DFT results

| formula | system | method | remark | length of the shortest adsorbate-to-surface S-Re bond [angstrom] |
|---|---|---|---|---|
| ethyl mercaptan adsorbed on the clean (0001) surface of rhenium | coverage 0.95 per nm², intact | rev-vdW-DF2 | at best metastable, as a reacted form is lower in r2SCAN+rVV10 | 2.39 |